{"formula": "FeRu", "sg": "Cm", "xc": "DFT-r2SCAN", "remark": "doubtful", "density of states within about 0.2 eV of the Fermi level [states/eV per atom]": 1.391}
{"formula": "FeCrSeTe", "sg": "P3m1", "xc": "DFT (LDA)", "remark": "doubtful", "density of states within about 0.2 eV of the Fermi level [states/eV per atom]": 0.601, "spin polarisation near the Fermi level [%]": 54.47}
{"formula": "zirconium nitride", "sg": "Fm-3m", "case": "at the lattice parameters of NbN", "xc": "LDA (VWN)", "density of states within about 0.2 eV of the Fermi level [states/eV per atom]": 0.286}
{"formula": "B2 CoFe", "sg": "Pm-3m", "xc": "DFT-PBE", "density of states within about 0.2 eV of the Fermi level [states/eV per atom]": 0.720, "mean Fermi velocity [10⁵ m/s]": 3.620, "spin polarisation near the Fermi level [%]": -58.84, "largest spin moment on one atom [μB]": 2.771, "expt.": "ordered moment = 2.9 μB (for Fe, ordered alloy, neutron diffraction and magnetometer)"}
{"formula": "AuCrSe2", "sg": "P-3m1", "xc": "DFT-PBE", "density of states within about 0.2 eV of the Fermi level [states/eV per atom]": 0.247, "mean Fermi velocity [10⁵ m/s]": 3.862, "spin polarisation near the Fermi level [%]": 40.22, "largest spin moment on one atom [μB]": 3.120}
{"formula": "Co3RuGeSi3", "sg": "R3", "case": "biaxially strained by -1.5% in the (0001) plane", "xc": "DFT-PBEsol", "density of states within about 0.2 eV of the Fermi level [states/eV per atom]": 0.571, "spin polarisation near the Fermi level [%]": -35.69, "largest spin moment on one atom [μB]": 0.270, "energy relative to the unstrained cell [meV/atom]": 6.208, "mean in-plane stress, positive in tension [GPa]": -5.948}
{"formula": "rock salt lanthanum antimonide", "xc": "DFT-PBEsol", "remark": "doubtful", "density of states within about 0.2 eV of the Fermi level [states/eV per atom]": 0.171}
{"formula": "Ni5Sc", "sg": "P6/mmm", "xc": "DFT-r2SCAN", "density of states within about 0.2 eV of the Fermi level [states/eV per atom]": 0.759, "spin polarisation near the Fermi level [%]": -53.54, "largest spin moment on one atom [μB]": 0.495}
{"formula": "TiGeSi", "sg": "C2/c", "xc": "DFT-PBEsol", "density of states within about 0.2 eV of the Fermi level [states/eV per atom]": 0.370}
{"formula": "Pd2CaAs2", "sg": "I4/mmm", "case": "biaxially strained by +3% in the (001) plane", "xc": "DFT (LDA)", "density of states within about 0.2 eV of the Fermi level [states/eV per atom]": 0.372}
{"formula": "ZrTi2VN4", "sg": "P2/m", "xc": "DFT-PBEsol", "density of states within about 0.2 eV of the Fermi level [states/eV per atom]": 0.449, "spin polarisation near the Fermi level [%]": 1.43, "largest spin moment on one atom [μB]": 0.713}
{"formula": "Pb3C2Ge", "sg": "P3m1", "xc": "PBE+SOC", "density of states within about 0.2 eV of the Fermi level [states/eV per atom]": 0.223}
{"formula": "MoReS2Te2", "sg": "P3m1", "case": "(0001) plane strained biaxially by +1.6%, remaining dimensions unchanged", "xc": "DFT (LDA)", "density of states within about 0.2 eV of the Fermi level [states/eV per atom]": 0.486}
{"formula": "NiPtV2Si2", "sg": "R3m", "xc": "DFT (LDA)", "density of states within about 0.2 eV of the Fermi level [states/eV per atom]": 1.017, "spin polarisation near the Fermi level [%]": 75.62, "largest spin moment on one atom [μB]": 1.028}
{"formula": "Al3AuHf2", "sg": "R-3m", "case": "biaxially strained by -1.2% in the (11-20) plane", "xc": "vdW-DF-cx", "density of states within about 0.2 eV of the Fermi level [states/eV per atom]": 0.697, "energy relative to the unstrained cell [meV/atom]": 4.729, "mean in-plane stress, positive in tension [GPa]": -3.798}
{"formula": "TaVN2", "sg": "P-6m2", "xc": "DFT (LDA)", "remark": "doubtful", "density of states within about 0.2 eV of the Fermi level [states/eV per atom]": 0.098}
{"formula": "TaNbC2", "sg": "P4/mmm", "xc": "DFT-r2SCAN", "density of states within about 0.2 eV of the Fermi level [states/eV per atom]": 0.320, "mean Fermi velocity [10⁵ m/s]": 9.104}
{"formula": "SnGaPbH", "sg": "P3m1", "xc": "DFT (LDA)", "remark": "doubtful", "density of states within about 0.2 eV of the Fermi level [states/eV per atom]": 0.167}
{"formula": "BiSnSbS4", "sg": "R3m", "case": "at the lattice parameters of SnBiSbSe4", "xc": "rev-vdW-DF2", "density of states within about 0.2 eV of the Fermi level [states/eV per atom]": 0.529}
{"formula": "NbTiS4", "sg": "P-3m1", "xc": "PBE+D3(BJ)", "density of states within about 0.2 eV of the Fermi level [states/eV per atom]": 0.406}
{"formula": "BiInNi3", "sg": "P-6m2", "xc": "AM05", "density of states within about 0.2 eV of the Fermi level [states/eV per atom]": 0.675}
{"formula": "FeCaO2", "sg": "P4/mmm", "case": "at the lattice parameters of CaCuO2", "xc": "SCAN", "density of states within about 0.2 eV of the Fermi level [states/eV per atom]": 0.293, "mean Fermi velocity [10⁵ m/s]": 3.908, "spin polarisation near the Fermi level [%]": -65.05, "largest spin moment on one atom [μB]": 3.352}
{"formula": "CuZr", "sg": "Cm", "xc": "DFT-PBEsol", "density of states within about 0.2 eV of the Fermi level [states/eV per atom]": 0.987}
{"formula": "Mo2ZrHfC4", "sg": "C2/m", "case": "biaxially strained by -0.8% in the (001) plane", "xc": "DFT-PBEsol", "density of states within about 0.2 eV of the Fermi level [states/eV per atom]": 0.331, "energy relative to the unstrained cell [meV/atom]": 2.868, "mean in-plane stress, positive in tension [GPa]": -4.680}